RPBE on r2SCAN geometries predicts that Li in solid solution in Nb4N3 (I4/mmm) (element-rich limits at μi = μi(pure element) or where a vacancy formation energy reaches zero, other compounds neglected) (remark: the same calculation in r2SCAN missed its lab check) has an activation energy for Nb-vacancy-mediated diffusion at equilibrium under Nb-rich conditions, referenced to the most stable site of 4.68 eV and an activation energy for Nb-vacancy-mediated diffusion at equilibrium under N-rich conditions, referenced to the most stable site of 3.31 eV. RPBE on r2SCAN geometries predicts that Pd in solid solution in niobium mononitride (P-6m2) (element-rich limits at μi = μi(pure element) or where a vacancy formation energy reaches zero, other compounds neglected) (remark: the same calculation in r2SCAN missed its lab check) has an activation energy for Nb-vacancy-mediated diffusion at equilibrium under Nb-rich conditions, referenced to the most stable site of 4.98 eV and an activation energy for Nb-vacancy-mediated diffusion at equilibrium under N-rich conditions, referenced to the most stable site of 3.08 eV.